Calculated properties

1. As4S3O (space group P1), -3% biaxial strain in the (001) plane: r²SCAN+D3(BJ) frequency of the lowest Γ-point optical mode (negative values denote imaginary frequencies) 45.16 1/cm
2. SeOF2 (selenium oxydifluoride) (space group Pca2_1, no. 29), pressure: 8 GPa: r²SCAN+D3(BJ) longest F bond length in the first coordination shell 1.752 angstrom, relative change in volume ΔV/V_0 -21.31 %
3. FeB (iron monoboride) (space group Cmcm, no. 63), [100]–[001] shear strain: +4.5%: CHGNet 0.3.0 (machine-learned potential) (remark: without LO-TO splitting) top zone-centre optical mode 639 1/cm
4. Ti3Ag4 (space group I4/mmm, no. 139): AM05 theoretical band-gap energy 0.0 eV
5. Fe7Co (space group R-3m, no. 166): PBEsol frequency of the lowest Γ-point optical mode (negative values denote imaginary frequencies) 171.2 1/cm
6. Al3P2Sb (space group Cm), on the lattice of Ga3P2Sb: PET-OMAD-S (machine-learned potential) (remark: without LO-TO splitting) top zone-centre optical mode 431 1/cm
7. Y4Sc2C3 (space group C2/m): PBEsol density of states within about 0.2 eV of the Fermi energy 0.913 states/eV per atom, G_Hill 28.32 GPa, VRH Young's modulus 74.24 GPa, ν_VRH 0.311, aggregate compressional wave velocity V_P 4.902 km s⁻¹, transverse elastic wave velocity in the polycrystal 2.568 km s⁻¹
8. Hf2C (space group P-31m, no. 162), using the Ta2C cell parameters: r2SCAN (remark: without LO-TO splitting) top zone-centre optical mode 691 1/cm
9. Ca2Pd3Si (space group R-3m, no. 166): SevenNet-0 (machine-learned potential) frequency of the lowest Γ-point optical mode (negative values denote imaginary frequencies) 68.16 1/cm
10. In2Si2O7 (indium pyrosilicate) (space group C2/m, no. 12): r²SCANh theoretical minimum direct band gap 4.549 eV
11. Cu2HgSiS4 (space group I-42m): r2SCAN a-axis length 5.467 angstrom, lattice constant c 10.28 angstrom, crystal density 5.233 g/cm3, mean nearest-neighbour (NN) spacing 2.239 angstrom, average distance from S to its 4 nearest neighbors 2.331 angstrom; vs observed: Cu2HgSiS4 (orthorhombic, Pmn21): density 5.2271 g/cm³ (X-ray density)
12. Zr2PtSi2 (space group Immm, no. 71): PBEsol density of states within about 0.2 eV of the Fermi energy 0.554 states/eV per atom, G_Hill 104.4 GPa, VRH Young's modulus 261.9 GPa, Drude plasma energy ħω_p averaged over directions 4.118 eV, (ρλ)_avg over directions 13.61 10⁻¹⁶ Ω m², ν_VRH 0.254
13. Nb6RuAu (space group Pm-3, no. 200): HSE06 heat of formation -0.2 eV/atom
14. CaZrNb2B8 (space group Immm, no. 71): r2SCAN (remark: without LO-TO splitting) top zone-centre optical mode 790 1/cm
15. CuAu3In8 (space group Pm-3m): LDA density of states within about 0.4 eV of the Fermi energy 0.324 states/eV per atom
16. Cd2Sn2BiAs3 (space group C2): MN15-L theoretical band-gap energy 0.0 eV